Calculated properties

Compound	Theory	Remark	Migration barrier of the pair of substitutional Au and a vacancy on Cu sites (along [001]) [eV]	Migration barrier of the pair of substitutional Au and a vacancy on Cu sites (along [1-20]) [eV]	Migration barrier of the Au interstitial or interstitialcy (along [001]) [eV]	Migration barrier of the Au interstitial or interstitialcy (along [1-20]) [eV]
Au diffusion along the Σ5 (210)[001] symmetric tilt grain boundary in fcc Cu	DFT-r2SCAN	this method missed its lab check	1.00	1.00	1.29	1.48